Relaxed structures from a DFT study of Sc on Ga's site at the threading screw (c-type) dislocation in GaN (P63mc)

They can include metastable forms and reference structures, such as a clean host or a free molecule. Learned potentials proposed many of the starting structures, and made any amorphous part.

The defect in the dipole's cell (Ga335N336Sc), relaxed in r2SCAN:
672
Lattice="17.5781 -19.2567 2.5678 20.6375 19.2567 -2.5087 0 0 10.3674" pbc="T T T"
N 16.963 10.533 -1.307
N 23.306 10.575 -1.32
N 15.38 13.295 -1.317
N 24.893 13.335 -1.298
N 20.135 10.553 -1.235
N 18.542 13.312 -1.146
N 21.717 13.329 -1.148
N 23.29 16.096 -0.977
Ga 13.748 8.693 -0.886
Ga 26.518 8.736 -0.937
N 20.113 16.084 -0.909
Ga 24.901 6.018 -0.751
Ga 24.923 11.48 -0.75
Ga 15.346 5.945 -0.651
Ga 16.942 8.697 -0.666
Ga 23.32 8.739 -0.697
Ga 15.346 11.442 -0.749
Ga 21.733 5.974 -0.552
Ga 20.135 8.714 -0.604
Ga 18.536 11.455 -0.591
Ga 21.727 11.474 -0.595
Ga 18.544 5.958 -0.519
Ga 16.938 14.201 -0.502
Ga 23.32 14.223 -0.503
Ga 20.127 14.212 -0.428
Ga 16.961 3.208 -0.337
Ga 20.155 3.219 -0.311
N 4.246 3.239 -0.238
Ga 18.522 16.956 -0.183
Ga 21.704 16.965 -0.2
Ga 12.204 0.461 0.019
Ga 15.396 0.464 -0.016
Ga 18.588 0.467 -0.015
Ga 21.783 0.48 -0.026
N 32.81 3.211 0.001
N 7.495 3.229 0.07
N 9.267 0.387 0.237
Ga 2.629 2.287 0.247
Ga 23.406 -2.252 0.371
Ga 5.826 2.285 0.363
Ga 34.448 2.262 0.41
N 31.228 5.963 0.428
Ga 13.831 -2.283 0.474
N 29.587 3.182 0.514
N 9.053 5.949 0.52
N 28.314 -3.134 0.601
Ga 26.615 -2.213 0.635
Ga 31.257 2.22 0.637
N 10.62 8.705 0.727
N 29.654 8.732 0.691
Ga 24.989 -5.006 0.818
N 8.95 -3.142 0.769
N 10.742 3.212 0.817
Ga 32.863 5.012 0.825
N 28.06 5.963 0.836
N 29.788 -5.954 0.895
N 7.43 -5.919 0.904
Ga 12.246 -5.021 0.896
Ga 10.637 -2.242 0.932
Ga 9.052 2.384 0.88
Ga 7.393 5.03 0.887
N 12.223 5.943 0.988
N 26.482 8.734 1.019
Ga 10.651 -7.766 1.118
Ga 26.57 -7.777 1.122
N 13.792 8.697 1.069
N 26.512 3.146 1.177
Ga 29.696 5.001 1.222
N 24.901 5.954 1.202
Ga 8.985 7.776 1.173
N 15.385 11.446 1.205
N 24.896 11.499 1.205
Ga 9.064 -4.982 1.35
Ga 28.159 -4.975 1.268
N 5.813 -3.16 1.315
N 31.376 -3.18 1.319
N 15.374 5.919 1.306
N 16.962 8.688 1.288
N 23.309 8.724 1.256
N 13.805 3.135 1.44
Ga 10.583 5.021 1.405
N 18.554 5.931 1.435
N 21.731 5.944 1.403
N 20.136 8.706 1.35
N 18.549 11.463 1.363
N 21.72 11.482 1.358
Ga 7.477 -7.766 1.472
Ga 29.734 -7.796 1.506
N 23.345 3.17 1.532
Ga 28.111 7.796 1.482
N 16.97 14.223 1.451
N 20.132 14.236 1.525
N 23.305 14.254 1.452
N 34.521 -3.179 1.602
Ga 28.144 2.15 1.57
N 16.979 3.162 1.62
N 20.163 3.173 1.646
Ga 12.163 7.782 1.563
N 7.164 -0.367 1.667
N 28.358 0.18 1.7
Ga 26.537 5.032 1.701
Ga 13.755 10.531 1.694
Ga 26.521 10.565 1.684
Ga 31.336 -5.067 1.783
Ga 5.876 -5.028 1.776
N 4.162 -0.389 1.817
Ga 24.93 7.806 1.795
N 18.546 16.99 1.771
N 21.71 17.001 1.755
Ga 7.397 -2.25 1.887
N 1.018 -0.41 1.879
N 15.423 0.392 1.94
N 18.603 0.413 1.942
N 21.799 0.414 1.932
N 25.029 0.365 1.869
Ga 13.754 5.024 1.877
Ga 15.348 7.778 1.858
Ga 16.949 10.524 1.924
Ga 23.333 10.559 1.91
Ga 15.365 13.256 1.916
Ga 24.928 13.318 1.929
Ga 29.831 -2.312 1.995
N 29.68 -0.356 2.002
N 32.866 -0.396 1.977
N 36.058 -0.416 1.972
N 12.258 0.291 1.974
Ga 23.346 5.048 2.015
Ga 18.546 7.787 1.996
Ga 21.74 7.799 1.974
Ga 20.14 10.543 1.995
Ga 12.233 2.219 2.056
Ga 16.954 5.037 2.092
Ga 20.151 5.045 2.134
Ga 18.543 13.282 2.083
Ga 21.733 13.301 2.082
Ga 4.248 -2.279 2.195
N 20.216 -2.331 2.248
Ga 24.959 2.281 2.153
N 2.615 2.35 2.203
Ga 23.322 16.057 2.25
N 15.39 -16.036 2.322
N 18.605 -16.027 2.266
N 17.023 -2.339 2.268
N 23.42 -2.336 2.329
Ga 32.934 -2.299 2.28
Ga 8.807 0.343 2.315
Ga 15.387 2.285 2.311
Ga 21.766 2.301 2.344
N 5.803 2.38 2.313
Ga 20.13 16.039 2.32
N 13.842 -2.361 2.425
Ga 18.574 2.296 2.375
N 34.429 2.331 2.371
N 16.997 -13.293 2.506
N 20.209 -13.287 2.52
N 18.617 -5.073 2.48
N 21.816 -5.068 2.539
N 13.786 -13.295 2.64
N 18.607 -10.552 2.609
N 17.011 -7.815 2.625
N 20.214 -7.81 2.622
N 15.422 -5.081 2.575
N 26.648 -2.396 2.633
Ga 2.598 0.461 2.606
Ga 5.716 0.474 2.592
N 31.2 2.379 2.623
N 23.425 -13.29 2.705
N 15.401 -10.555 2.675
N 21.815 -10.549 2.696
Ga 13.853 -0.46 2.747
Ga 17.017 -0.455 2.687
Ga 26.613 -0.491 2.682
Ga 20.201 -0.447 2.677
Ga 23.401 -0.439 2.681
Ga 37.65 0.451 2.698
Ga 17.008 -16.976 2.823
N 13.813 -7.815 2.781
N 23.415 -7.805 2.775
N 12.234 -5.09 2.848
N 25.012 -5.063 2.771
Ga 34.47 0.438 2.75
Ga 31.308 0.486 2.808
N 8.964 2.27 2.836
N 7.421 5.059 2.84
N 32.839 5.064 2.782
N 12.199 -10.537 2.885
N 25.018 -10.549 2.939
N 10.682 -2.42 2.892
Ga 18.622 -3.202 2.968
Ga 21.807 -3.191 3.006
Ga 4.199 3.211 2.988
Ga 15.41 -14.231 3.126
Ga 18.602 -14.224 3.069
N 10.609 -7.769 3.076
N 26.609 -7.791 3.077
Ga 15.448 -3.211 3.058
Ga 10.723 -0.534 3.105
N 9.03 7.764 3.131
Ga 21.791 -14.222 3.159
Ga 17.012 -11.475 3.235
Ga 20.199 -11.469 3.248
Ga 17.029 -5.963 3.197
Ga 20.21 -5.954 3.183
N 28.224 -5.033 3.23
Ga 24.995 -3.179 3.2
Ga 32.846 3.184 3.226
N 29.635 5.05 3.183
Ga 15.429 -8.723 3.332
Ga 18.612 -8.715 3.257
Ga 21.796 -8.711 3.335
Ga 23.389 -5.949 3.329
N 9.009 -4.989 3.311
Ga 7.377 3.177 3.281
Ga 13.822 -11.475 3.371
Ga 23.384 -11.469 3.418
N 7.431 -7.751 3.429
Ga 13.854 -5.974 3.372
Ga 12.305 -3.24 3.355
N 10.626 4.969 3.367
N 28.066 7.804 3.44
Ga 12.237 -8.706 3.55
N 29.786 -7.794 3.463
N 27.921 2.355 3.541
N 12.202 7.75 3.521
Ga 10.645 -11.471 3.642
Ga 24.977 -8.711 3.564
N 26.442 5.077 3.649
Ga 31.284 5.949 3.646
N 13.787 10.524 3.649
N 26.485 10.571 3.64
Ga 10.655 -5.933 3.711
Ga 26.564 -5.945 3.652
N 31.406 -5.064 3.737
N 5.842 -4.978 3.735
Ga 29.644 3.21 3.735
Ga 8.978 5.921 3.743
N 24.887 7.817 3.748
N 7.428 -2.17 3.846
N 13.796 4.984 3.834
N 15.375 7.762 3.813
Ga 9.061 -8.696 3.87
Ga 28.149 -8.717 3.914
Ga 28.192 -3.229 3.871
N 29.92 -2.334 3.881
N 18.55 7.778 3.949
N 21.721 7.794 3.927
Ga 29.699 8.721 3.917
N 16.961 10.534 3.877
N 20.134 10.553 3.948
N 23.307 10.57 3.864
N 15.37 13.297 3.87
N 24.893 13.333 3.886
Ga 9.08 -3.164 3.974
N 12.243 2.176 4.001
Ga 10.566 3.134 4.008
N 16.966 5.009 4.046
N 23.299 5.033 3.969
Ga 10.57 8.692 3.954
N 18.539 13.313 4.038
N 21.716 13.328 4.036
Ga 29.75 -5.972 4.122
Ga 7.477 -5.93 4.13
N 24.848 2.256 4.103
N 20.137 5.023 4.087
Ga 28.101 5.972 4.066
N 32.988 -2.27 4.23
N 4.252 -2.232 4.151
Ga 12.154 5.926 4.215
Ga 26.518 8.73 4.247
N 23.288 16.095 4.207
N 15.385 2.245 4.265
N 18.56 2.261 4.329
N 21.723 2.267 4.298
Ga 13.749 8.691 4.298
N 20.108 16.085 4.276
Ga 26.45 3.292 4.384
Ga 24.908 6.001 4.43
Ga 15.344 11.443 4.436
Ga 24.923 11.478 4.434
Ga 5.896 -3.175 4.539
N 5.848 0.535 4.525
Ga 27.995 0.683 4.533
Ga 15.346 5.945 4.533
Ga 16.941 8.698 4.517
Ga 23.324 8.733 4.485
Ga 31.407 -3.304 4.577
N 16.984 -0.492 4.642
N 20.168 -0.486 4.632
N 23.33 -0.488 4.636
N 2.643 0.501 4.559
Ga 21.733 5.974 4.632
Ga 20.135 8.715 4.58
Ga 18.535 11.456 4.593
Ga 21.728 11.472 4.588
N 13.781 -0.509 4.703
N 26.465 -0.454 4.661
N 31.434 0.497 4.747
N 34.516 0.482 4.705
N 37.675 0.49 4.653
Ga 13.746 3.196 4.662
Ga 18.543 5.959 4.664
Ga 16.931 14.203 4.68
Ga 23.319 14.223 4.681
N 16.998 -16.921 4.78
Ga 34.534 -3.236 4.834
Ga 29.853 -0.553 4.844
Ga 16.957 3.209 4.847
Ga 23.326 3.234 4.761
Ga 20.124 14.212 4.756
N 18.605 -3.229 4.923
Ga 7.508 -0.402 4.905
N 4.248 3.239 4.946
Ga 20.147 3.22 4.873
N 18.6 -14.178 5.023
N 15.397 -3.232 5.014
N 21.81 -3.226 4.963
Ga 18.509 16.955 5.003
Ga 21.7 16.965 4.985
N 15.399 -14.186 5.082
N 21.799 -14.168 5.113
N 20.215 -5.967 5.138
Ga 1.059 -0.462 5.108
Ga 4.258 -0.449 5.05
N 10.468 -0.406 5.088
Ga 24.906 0.506 5.087
N 17.004 -11.446 5.189
N 20.207 -11.441 5.201
N 18.611 -8.706 5.21
N 17.008 -5.969 5.151
N 25.02 -3.219 5.162
Ga 32.95 -0.505 5.215
Ga 36.1 -0.476 5.203
Ga 12.202 0.46 5.203
Ga 15.391 0.464 5.168
Ga 18.578 0.467 5.169
Ga 21.753 0.478 5.155
N 32.822 3.22 5.189
N 13.801 -11.448 5.326
N 15.405 -8.708 5.286
N 21.816 -8.707 5.289
N 13.799 -5.962 5.328
N 23.422 -5.966 5.286
N 12.17 -3.204 5.319
N 7.496 3.228 5.253
N 23.41 -11.452 5.372
N 9.266 0.386 5.421
Ga 2.631 2.287 5.431
Ga 15.404 -16.063 5.548
Ga 18.595 -16.052 5.494
N 12.2 -8.698 5.506
N 25.014 -8.723 5.521
Ga 17.012 -2.285 5.497
Ga 20.199 -2.28 5.475
Ga 5.827 2.285 5.548
N 10.608 -11.455 5.598
N 26.614 -5.971 5.611
Ga 23.381 -2.263 5.555
Ga 34.461 2.268 5.594
N 31.234 5.972 5.604
Ga 17.005 -13.306 5.735
Ga 20.19 -13.298 5.749
N 10.592 -5.931 5.67
Ga 18.612 -5.037 5.71
Ga 13.829 -2.284 5.658
N 29.615 3.204 5.691
N 9.053 5.948 5.703
Ga 18.604 -10.548 5.839
N 9.019 -8.694 5.827
Ga 15.428 -5.039 5.805
Ga 21.797 -5.03 5.767
N 28.222 -3.222 5.804
Ga 26.557 -2.253 5.826
Ga 13.821 -13.309 5.868
Ga 23.374 -13.305 5.931
Ga 15.419 -10.551 5.905
Ga 21.79 -10.546 5.925
N 28.195 -8.732 5.871
Ga 17.017 -7.794 5.855
Ga 20.203 -7.79 5.851
Ga 31.286 2.23 5.854
N 10.619 8.703 5.91
N 29.653 8.734 5.874
Ga 13.833 -7.791 6.011
Ga 23.387 -7.79 6.003
Ga 24.975 -5.022 5.997
N 8.949 -3.143 5.953
N 10.742 3.212 6.001
Ga 32.869 5.019 6.01
N 28.055 5.966 6.023
Ga 12.236 -10.544 6.111
N 29.783 -5.964 6.077
N 7.429 -5.921 6.087
Ga 12.244 -5.022 6.08
Ga 10.636 -2.243 6.116
Ga 9.052 2.384 6.064
Ga 7.393 5.029 6.071
Ga 24.975 -10.559 6.166
N 12.222 5.943 6.172
N 26.479 8.738 6.202
Ga 10.649 -7.769 6.302
Ga 26.559 -7.795 6.304
N 26.438 3.202 6.317
N 13.791 8.697 6.253
Ga 29.709 5.033 6.405
N 24.885 5.973 6.382
Ga 8.984 7.775 6.357
N 23.303 8.731 6.438
N 15.381 11.451 6.39
N 24.894 11.501 6.389
Ga 9.063 -4.983 6.533
Ga 28.127 -5.038 6.46
N 5.812 -3.16 6.499
N 31.369 -3.189 6.502
N 15.373 5.92 6.49
N 16.96 8.691 6.471
N 20.133 8.709 6.534
N 18.546 11.466 6.546
N 21.717 11.486 6.541
N 13.804 3.136 6.623
Ga 10.583 5.021 6.589
N 18.551 5.934 6.619
N 21.725 5.95 6.586
N 16.963 14.223 6.633
N 23.302 14.255 6.636
Ga 7.476 -7.769 6.655
Ga 29.735 -7.804 6.688
Ga 28.122 2.337 6.711
N 23.328 3.18 6.719
Ga 12.162 7.782 6.747
Ga 28.109 7.802 6.667
N 20.128 14.238 6.709
N 34.507 -3.174 6.79
N 16.976 3.163 6.804
N 20.155 3.177 6.829
Ga 29.7 -2.313 6.937
N 7.163 -0.367 6.851
N 29.567 -0.34 6.867
Ga 26.513 5.057 6.891
Ga 13.753 10.531 6.878
Ga 26.52 10.568 6.868
N 21.703 17.001 6.939
Ga 31.321 -5.062 6.98
Ga 5.875 -5.029 6.96
N 4.16 -0.389 7.001
Ga 15.347 7.779 7.041
Ga 24.923 7.818 6.979
N 18.527 16.988 6.956
Ga 7.395 -2.251 7.072
N 1.013 -0.41 7.064
N 28.268 0.326 7.069
N 15.42 0.393 7.124
N 18.596 0.415 7.126
N 21.778 0.419 7.115
N 24.966 0.395 7.054
Ga 13.753 5.024 7.06
Ga 16.946 10.528 7.107
Ga 23.329 10.564 7.094
Ga 15.355 13.265 7.096
Ga 24.926 13.32 7.113
N 32.812 -0.4 7.179
N 36.044 -0.416 7.161
N 12.256 0.291 7.158
Ga 12.232 2.219 7.24
Ga 23.338 5.057 7.2
Ga 18.544 7.789 7.18
Ga 21.737 7.804 7.158
Ga 20.138 10.546 7.178
Ga 24.949 2.31 7.347
Ga 16.952 5.038 7.276
Ga 20.147 5.048 7.318
Ga 18.537 13.285 7.266
Ga 21.729 13.304 7.265
N 18.609 -16.025 7.45
Ga 4.246 -2.279 7.379
N 20.208 -2.329 7.432
N 2.615 2.35 7.387
Ga 23.318 16.058 7.433
N 15.399 -16.03 7.505
N 17.02 -2.338 7.452
N 23.403 -2.33 7.515
Ga 32.892 -2.305 7.466
Ga 8.806 0.343 7.499
Ga 15.386 2.285 7.495
Ga 21.757 2.306 7.528
N 5.803 2.381 7.497
Ga 20.119 16.042 7.502
N 13.84 -2.361 7.609
Ga 18.57 2.297 7.56
N 34.428 2.327 7.552
N 17 -13.291 7.69
N 20.211 -13.287 7.704
N 18.615 -5.073 7.664
N 21.811 -5.068 7.723
N 13.791 -13.29 7.825
N 18.608 -10.551 7.792
N 17.011 -7.815 7.809
N 20.213 -7.81 7.806
N 15.421 -5.08 7.759
N 26.601 -2.401 7.799
Ga 2.595 0.461 7.79
Ga 5.715 0.474 7.776
N 31.194 2.335 7.829
N 23.425 -13.291 7.889
N 15.403 -10.554 7.859
N 21.814 -10.55 7.88
Ga 13.851 -0.46 7.931
Ga 17.013 -0.454 7.871
Ga 26.49 -0.517 7.871
Ga 20.191 -0.446 7.863
Ga 23.37 -0.432 7.876
Ga 34.432 0.432 7.93
Ga 37.64 0.45 7.883
Ga 17.014 -16.974 8.007
N 13.814 -7.814 7.965
N 23.412 -7.808 7.959
N 12.233 -5.089 8.032
N 25.001 -5.069 7.954
Ga 31.145 0.409 8.023
N 8.964 2.271 8.02
N 7.421 5.06 8.024
N 32.839 5.054 7.966
N 25.017 -10.552 8.123
N 12.201 -10.534 8.067
N 10.681 -2.419 8.076
Ga 15.447 -3.211 8.241
Ga 18.618 -3.203 8.152
Ga 21.798 -3.192 8.191
Ga 4.199 3.211 8.172
Ga 15.414 -14.228 8.311
Ga 18.604 -14.223 8.253
Ga 21.791 -14.222 8.343
N 10.608 -7.769 8.259
N 26.602 -7.797 8.262
Ga 10.722 -0.534 8.289
N 9.031 7.766 8.315
Ga 17.013 -11.474 8.419
Ga 20.199 -11.469 8.432
Ga 18.612 -8.715 8.441
Ga 17.028 -5.963 8.381
Ga 20.207 -5.954 8.368
N 28.197 -5.062 8.419
Ga 24.97 -3.19 8.391
Ga 32.841 3.164 8.407
N 29.662 5.1 8.361
Ga 15.429 -8.722 8.516
Ga 21.793 -8.712 8.519
Ga 23.382 -5.953 8.513
N 9.009 -4.988 8.495
Ga 12.304 -3.24 8.539
Ga 7.377 3.178 8.465
Ga 13.824 -11.472 8.555
Ga 23.383 -11.47 8.602
N 7.43 -7.75 8.613
N 29.783 -7.798 8.645
Ga 13.854 -5.974 8.556
N 27.924 2.618 8.605
N 10.626 4.97 8.55
N 28.068 7.817 8.622
Ga 12.238 -8.703 8.733
Ga 24.972 -8.715 8.75
N 12.202 7.751 8.704
Ga 10.648 -11.463 8.824
Ga 26.547 -5.956 8.847
N 29.846 -2.34 8.837
N 26.43 5.116 8.842
Ga 31.303 5.971 8.836
N 13.786 10.528 8.834
N 26.485 10.576 8.824
Ga 10.654 -5.933 8.894
N 31.388 -5.06 8.931
N 5.841 -4.977 8.919
Ga 29.685 3.273 8.924
Ga 8.978 5.923 8.927
N 24.881 7.832 8.932
Ga 28.182 -3.236 8.987
N 7.427 -2.17 9.03
N 13.796 4.984 9.018
N 15.374 7.762 8.997
Ga 9.061 -8.694 9.054
Ga 28.146 -8.719 9.097
N 18.55 7.778 9.133
N 21.72 7.796 9.112
Ga 10.57 8.696 9.137
Ga 29.703 8.727 9.101
Ga 9.079 -3.164 9.157
Ga 28.217 0.847 9.159
N 12.244 2.176 9.185
Ga 10.567 3.135 9.192
N 16.967 5.009 9.23
N 23.3 5.038 9.154
Ga 28.105 5.986 9.246
Ga 29.736 -5.978 9.306
Ga 7.476 -5.928 9.314
N 4.249 -2.232 9.335
N 24.885 2.282 9.297
N 20.138 5.023 9.271
N 32.945 -2.284 9.417
N 15.388 2.245 9.449
Ga 12.154 5.927 9.399
N 18.565 2.261 9.514
N 21.734 2.269 9.481
Ga 26.467 3.335 9.606
Ga 31.306 -3.265 9.702
Ga 5.894 -3.174 9.723
N 2.638 0.5 9.742
N 5.846 0.535 9.709
N 16.991 -0.491 9.826
N 20.187 -0.482 9.819
N 23.381 -0.468 9.83
N 26.605 -0.387 9.799
N 37.662 0.487 9.837
Ga 13.748 3.196 9.846
N 13.785 -0.508 9.887
N 34.48 0.476 9.884
Ga 23.339 3.234 9.942
N 16.997 -16.922 9.964
Ga 34.506 -3.235 10.01
N 31.3 0.435 9.987
N 18.612 -3.226 10.108
N 21.827 -3.218 10.149
Ga 7.507 -0.402 10.089
N 18.601 -14.178 10.207
N 15.401 -3.231 10.198
Ga 4.254 -0.449 10.234
N 15.4 -14.19 10.266
N 21.8 -14.167 10.297
N 17.011 -5.968 10.335
N 20.221 -5.963 10.322
Sc 29.632 -0.738 10.303
Ga 1.05 -0.461 10.29
N 10.469 -0.405 10.271
Ga 25.006 0.504 10.262
N 17.005 -11.447 10.373
N 20.209 -11.439 10.385
N 18.613 -8.705 10.394
N 25.058 -3.197 10.353
Ga 32.894 -0.501 10.371
Ga 36.077 -0.476 10.38
N 13.802 -11.451 10.51
N 15.406 -8.708 10.47
N 21.82 -8.703 10.474
N 13.801 -5.959 10.512
N 23.434 -5.957 10.471
N 12.172 -3.203 10.503
N 23.412 -11.448 10.557
Ga 15.401 -16.068 10.732
Ga 18.594 -16.053 10.678
N 12.204 -8.693 10.689
N 25.022 -8.713 10.707
Ga 17.017 -2.284 10.68
Ga 20.209 -2.277 10.659
N 10.618 -11.439 10.78
N 26.635 -5.944 10.807
Ga 17.005 -13.307 10.919
Ga 20.191 -13.298 10.933
N 10.593 -5.929 10.854
Ga 18.616 -5.035 10.894
Ga 18.605 -10.547 11.022
N 9.021 -8.688 11.01
Ga 17.019 -7.793 11.039
Ga 20.206 -7.787 11.036
Ga 15.431 -5.037 10.989
Ga 21.805 -5.025 10.952
Ga 13.821 -13.314 11.051
Ga 23.376 -13.303 11.115
Ga 15.42 -10.552 11.088
Ga 21.792 -10.543 11.109
N 28.197 -8.728 11.054
Ga 13.836 -7.788 11.195
Ga 23.393 -7.783 11.188
Ga 12.243 -10.536 11.296
Ga 24.979 -10.553 11.35
